MgAg2Sn [P4/mmm] by HISS → volume 19.6 Å³/atom
hexagonal NiSrO₃, under biaxial strain of +1.6% in the (112̄0) plane by DD-RSH-CAM → calculated smallest direct gap 4.260 eV
Cd₃BaO₄ [Cmmm] by MACE-MPA-0 (machine-learned potential) (remark: without LO-TO splitting) → highest zone-center phonon 436 cm-1
Li₂SrS₂ [I4₁/amd] by SevenNet-0+D3(BJ) (machine-learned potential) → bulk modulus 43 GPa